4H-SiC [P6_3mc], B_i center, 4H polytype, charge +2, spin 1/2, about C3v symmetry, nucleus: C with 4 Si at 1.87 to 1.89 Å, 2.92 Å from the atom with the most spin, mean of 3 alike by PBEsol on HSE06 geometries → isotropic HFCC for ¹³C 5.13 MHz, ¹³C anisotropic hyperfine parameter b (A∥ = a + 2b) 1.27 MHz, Voronoi atomic spin population ρ 0.013 electrons
cubic diamond (C), (H_i–C_i) defect complex, charge 0, spin 1/2, about Cs symmetry, nucleus: C with 4 C at 1.41 to 1.58 Å, 1.41 Å from the atom with the most spin by r2SCAN on HSE06 geometries (remark: in a test radical the isotropic part was over 25% off the all-electron value) → isotropic HFCC for ¹³C -27.0 MHz, ¹³C anisotropic hyperfine parameter b (A∥ = a + 2b) -1.35 MHz